Calculated properties

hybrid DFT (HSE06) predicts that the (110) O2 Ru1 surface (C2/m, No. 12) (9.0 Å thick film) has a workfunction of 4.88 eV. In experiments on O2 Ru1 (tetragonal, P42/mnm), the work function is 5.2 eV.
DFT (PBEsol) gives the (110) Au1 Ca2 N1 surface (Cmcm, No. 63) (10.3 Å thick film) (remark: doubtful) a workfunction of 2.55 eV.
DFT (PBEsol) gives the (100) Cr3 Mo1 Rh4 surface (I4/mmm, No. 139) (7.5 Å thick film) (remark: not the ground state; doubtful) a workfunction of 4.70 eV.
DFT (r2SCAN) gives the (100) P1 Ru1 Sr1 surface (P4/nmm, No. 129) (4.0 Å thick film) a workfunction of 3.69 eV.
TM predicts that a (001) slab of Ba1 Cu1 Se2 (≈9-Å-thick layer with the outermost Se substituted by S, indices in the ordered crystal's lattice basis) has a workfunction of 4.60 eV.
DFT (r2SCAN) gives the (100) O1 P1 Rh1 Y1 surface (P4/nmm, No. 129) (5.9 Å thick film) a workfunction of 4.11 eV.
DFT-LDA gives the (111) Ga3 Y1 surface (Pm-3m, No. 221) (12.2 Å thick film) a workfunction of 3.88 eV.
DFT (r2SCAN) gives the (0001) C2 Mn3 surface (R-3c, No. 167) (4.4 Å thick film) a workfunction of 4.84 eV.
HSEsol gives the (110) Sn1 Te4 Zr1 surface (Imma, No. 74) (5.6 Å thick film) (remark: doubtful: this k-mesh is coarse for a metal) a workfunction of 4.99 eV.
OFR2 predicts that the (110) Ag1 Pd2 V1 surface (P4/mmm, No. 123) (9.8 Å thick film) has a workfunction of 4.47 eV.
DFT (PBEsol) gives the (110) CaCl2-type PtO2 surface (15.9 Å thick film) a workfunction of 6.78 eV.
r²SCAN+SOC gives the (100) Ca1 Ge2 Rh2 surface (P4/nmm, No. 129) (4.2 Å thick film) a workfunction of 3.96 eV.
hybrid DFT (HSE06) gives the (100) Al2 Ga2 Mg1 surface (I4/mmm, No. 139) (10.3 Å thick film) a workfunction of 4.32 eV.
BEEF-vdW gives the (110) Cu2 Hf1 In1 surface (Fm-3m, No. 225) (6.7 Å thick film) a workfunction of 4.67 eV.
DFT (r2SCAN) predicts that the (10-10) D019 Ti3In surface (5.1 Å thick film) has a workfunction of 3.96 eV.
DFT (r2SCAN) predicts that the (11-20) surface of Sr2PtAl (R3m) (8.7 Å film) has a workfunction of 2.97 eV.
DFT (r2SCAN) predicts that the (100) K2 O4 Os1 Rb1 surface (I-4m2, No. 119) (15.8 Å thick film) has a workfunction of 3.55 eV.
hybrid DFT (HSE06) predicts that the (10-11) surface of hcp Ag (P63/mmc) (10.9 Å film) has a workfunction of 4.14 eV. In experiments on Ag (Fm-3m), the work function is 4.7 eV (mean of literature values).
DFT (r2SCAN) predicts that the (010) Al1 Ge1 Pt4 Sc2 surface (Amm2, No. 38) (8.8 Å thick film) has a workfunction of 4.06 eV.
DFT (PBEsol) predicts that the (001) C4 Ta2 Ti3 surface (C2/m, No. 12) (13.0 Å thick film) has a workfunction of 3.82 eV.
WC gives the (010) Hf2 S3 surface (C2/m, No. 12) (5.3 Å thick film) a workfunction of 4.29 eV.
v2-sregTM predicts that a two-dimensional (2D) nanosheet of Nb1 S8 Sn1 Ti2 (C2, No. 5) (N = 3 layers) has a workfunction of 5.73 eV.
HSE12 gives the (010) Ga3 Mg2 Ni1 surface (Cmcm, No. 63) (8.5 Å thick film) a workfunction of 3.91 eV.
DFT (PBEsol) gives the (100) In5 Pt1 surface (P21/m, No. 11) (4.2 Å thick film) a workfunction of 3.82 eV.